Fe2CrSe4 (P-1)
functional: r²SCAN
bulk/shear modulus ratio: 1.88
longitudinal speed of sound: 4.06 km/s
transverse sound velocity: 2.26 km/s
Debye velocity: 2.52 km/s
Θ<sub>D</sub>: 278 K
minimum lattice thermal conductivity: 0.65 W m-1 K-1

Mn2Ni9Pd (P4/mmm)
functional: r²SCAN
remark: metallic, and in good metals electrons carry most of the heat
bulk/shear modulus ratio: 2.06
longitudinal speed of sound: 5.94 km/s
transverse sound velocity: 3.23 km/s
Debye velocity: 3.60 km/s
Θ<sub>D</sub>: 476 K
minimum lattice thermal conductivity: 1.4 W m-1 K-1

Sc6Pb5 (Ibam)
functional: r²SCAN
remark: metallic, and in good metals electrons carry most of the heat
bulk/shear modulus ratio: 1.72
longitudinal speed of sound: 3.89 km/s
transverse sound velocity: 2.23 km/s
Debye velocity: 2.47 km/s
Θ<sub>D</sub>: 253 K
minimum lattice thermal conductivity: 0.55 W m-1 K-1

Pt<sub>4</sub>Cu<sub>3</sub>Si (I4/mmm)
functional: r²SCAN
remark: metallic, and in good metals electrons carry most of the heat
bulk/shear modulus ratio: 3.26
longitudinal speed of sound: 4.49 km/s
transverse sound velocity: 2.09 km/s
Debye velocity: 2.36 km/s
Θ<sub>D</sub>: 295 K
minimum lattice thermal conductivity: 0.85 W m-1 K-1

MgH<sub>2</sub>Se<sub>2</sub>O<sub>8</sub> (P2<sub>1</sub>/c)
functional: r²SCAN
bulk/shear modulus ratio: 1.49
longitudinal speed of sound: 4.46 km/s
transverse sound velocity: 2.66 km/s
Debye velocity: 2.94 km/s
Θ<sub>D</sub>: 379 K
minimum lattice thermal conductivity: 1.0 W m-1 K-1

Sm2As4O9 (P-1)
functional: r²SCAN
bulk/shear modulus ratio: 1.39
longitudinal speed of sound: 3.73 km/s
transverse sound velocity: 2.26 km/s
Debye velocity: 2.50 km/s
Θ<sub>D</sub>: 299 K
minimum lattice thermal conductivity: 0.74 W m-1 K-1

LaPd<sub>2</sub>Al<sub>5</sub> (Immm)
functional: r²SCAN
remark: metallic, and in good metals electrons carry most of the heat
bulk/shear modulus ratio: 1.86
longitudinal speed of sound: 5.66 km/s
transverse sound velocity: 3.17 km/s
Debye velocity: 3.52 km/s
Θ<sub>D</sub>: 396 K
minimum lattice thermal conductivity: 0.95 W m-1 K-1

Sc<sub>4</sub>Pd<sub>3</sub>Pt<sub>2</sub> (C2/m)
functional: r²SCAN
remark: metallic, and in good metals electrons carry most of the heat
bulk/shear modulus ratio: 3.80
longitudinal speed of sound: 4.32 km/s
transverse sound velocity: 1.91 km/s
Debye velocity: 2.15 km/s
Θ<sub>D</sub>: 248 K
minimum lattice thermal conductivity: 0.68 W m-1 K-1

Ba<sub>5</sub>Sr<sub>5</sub>In<sub>2</sub> (C2/m)
functional: r²SCAN
remark: metallic, and in good metals electrons carry most of the heat
bulk/shear modulus ratio: 2.01
longitudinal speed of sound: 2.42 km/s
transverse sound velocity: 1.33 km/s
Debye velocity: 1.48 km/s
Θ<sub>D</sub>: 119 K
minimum lattice thermal conductivity: 0.21 W m-1 K-1

InSn2S4 (Cmmm)
functional: r²SCAN
remark: metallic, and in good metals electrons carry most of the heat
bulk/shear modulus ratio: 1.98
longitudinal speed of sound: 4.35 km/s
transverse sound velocity: 2.39 km/s
Debye velocity: 2.67 km/s
Θ<sub>D</sub>: 274 K
minimum lattice thermal conductivity: 0.61 W m-1 K-1

AgZnCrF<sub>6</sub> (P-31c)
functional: r²SCAN+U
bulk/shear modulus ratio: 3.36
longitudinal speed of sound: 4.17 km/s
transverse sound velocity: 1.93 km/s
Debye velocity: 2.17 km/s
Θ<sub>D</sub>: 270 K
minimum lattice thermal conductivity: 0.78 W m-1 K-1

ZrTiCu4 (P4/mmm)
functional: r²SCAN
remark: metallic, and in good metals electrons carry most of the heat
bulk/shear modulus ratio: 3.94
longitudinal speed of sound: 4.99 km/s
transverse sound velocity: 2.17 km/s
Debye velocity: 2.45 km/s
Θ<sub>D</sub>: 301 K
minimum lattice thermal conductivity: 0.88 W m-1 K-1

YPdF<sub>6</sub> (P-1)
functional: r²SCAN
bulk/shear modulus ratio: 1.17
longitudinal speed of sound: 3.08 km/s
transverse sound velocity: 1.95 km/s
Debye velocity: 2.14 km/s
Θ<sub>D</sub>: 260 K
minimum lattice thermal conductivity: 0.64 W m-1 K-1

monazite-type CaSeO<sub>4</sub>
functional: r²SCAN
bulk/shear modulus ratio: 2.08
longitudinal speed of sound: 5.44 km/s
transverse sound velocity: 2.94 km/s
Debye velocity: 3.29 km/s
Θ<sub>D</sub>: 415 K
minimum lattice thermal conductivity: 1.1 W m-1 K-1

CaTiTeO6 (P312)
functional: r²SCAN
bulk/shear modulus ratio: 2.06
longitudinal speed of sound: 6.39 km/s
transverse sound velocity: 3.47 km/s
Debye velocity: 3.87 km/s
Θ<sub>D</sub>: 492 K
minimum lattice thermal conductivity: 1.4 W m-1 K-1

ScZrAsP (P4/mmm)
functional: r²SCAN
remark: metallic, and in good metals electrons carry most of the heat
bulk/shear modulus ratio: 1.56
longitudinal speed of sound: 6.47 km/s
transverse sound velocity: 3.80 km/s
Debye velocity: 4.21 km/s
Θ<sub>D</sub>: 466 K
minimum lattice thermal conductivity: 1.1 W m-1 K-1

CaUMo<sub>4</sub>O<sub>16</sub> (P2/c)
functional: r²SCAN
bulk/shear modulus ratio: 2.20
longitudinal speed of sound: 5.23 km/s
transverse sound velocity: 2.78 km/s
Debye velocity: 3.11 km/s
Θ<sub>D</sub>: 381 K
minimum lattice thermal conductivity: 1.0 W m-1 K-1

FrOCN (Ima2)
functional: r²SCAN
bulk/shear modulus ratio: 2.67
longitudinal speed of sound: 2.36 km/s
transverse sound velocity: 1.18 km/s
Debye velocity: 1.32 km/s
Θ<sub>D</sub>: 139 K
minimum lattice thermal conductivity: 0.33 W m-1 K-1

NiSc<sub>7</sub>I<sub>12</sub> (R-3)
functional: r²SCAN+rVV10
bulk/shear modulus ratio: 1.40
longitudinal speed of sound: 3.13 km/s
transverse sound velocity: 1.89 km/s
Debye velocity: 2.09 km/s
Θ<sub>D</sub>: 196 K
minimum lattice thermal conductivity: 0.38 W m-1 K-1

LaCoGeN (P4/nmm)
functional: r²SCAN
remark: metallic, and in good metals electrons carry most of the heat
bulk/shear modulus ratio: 1.99
longitudinal speed of sound: 5.70 km/s
transverse sound velocity: 3.12 km/s
Debye velocity: 3.48 km/s
Θ<sub>D</sub>: 413 K
minimum lattice thermal conductivity: 1.1 W m-1 K-1

LaMn10Si2 (C2)
functional: r²SCAN
remark: metallic, and in good metals electrons carry most of the heat
bulk/shear modulus ratio: 1.15
longitudinal speed of sound: 4.77 km/s
transverse sound velocity: 3.03 km/s
Debye velocity: 3.33 km/s
Θ<sub>D</sub>: 401 K
minimum lattice thermal conductivity: 0.98 W m-1 K-1

HfTaFe4 (F-43m)
functional: r²SCAN
remark: metallic, and in good metals electrons carry most of the heat
bulk/shear modulus ratio: 1.71
longitudinal speed of sound: 5.22 km/s
transverse sound velocity: 2.99 km/s
Debye velocity: 3.32 km/s
Θ<sub>D</sub>: 411 K
minimum lattice thermal conductivity: 1.1 W m-1 K-1

BaMnF<sub>5</sub> (P2<sub>1</sub>2<sub>1</sub>2<sub>1</sub>)
functional: r²SCAN+U
bulk/shear modulus ratio: 2.18
longitudinal speed of sound: 3.99 km/s
transverse sound velocity: 2.13 km/s
Debye velocity: 2.38 km/s
Θ<sub>D</sub>: 292 K
minimum lattice thermal conductivity: 0.78 W m-1 K-1

nevskite (BiSe) (P-3m1)
functional: r²SCAN+rVV10
bulk/shear modulus ratio: 1.93
longitudinal speed of sound: 2.76 km/s
transverse sound velocity: 1.53 km/s
Debye velocity: 1.70 km/s
Θ<sub>D</sub>: 163 K
minimum lattice thermal conductivity: 0.33 W m-1 K-1